Calculated properties

[EAM (force field)] PtAu (P-6m2), (11-20) surface, 5.6 Å film: surface energy = 0.82 J/m²
[PBE] VReSi4 (C2/m), (100) surface, 15.4 Å film: surface energy = 2.32 J/m²
[r2SCAN+D4] ordered In0.375Ga0.625Se, atomically thin sheet (remark: doubtful: it includes the strain energy of another functional's geometry): energy of mixing from InSe and GaSe as such sheets = 17.19 meV/atom
[PET-OMAD-S (machine-learned potential)] Bi2Tl (P6/mmm): volume = 30.4 Å³ per atom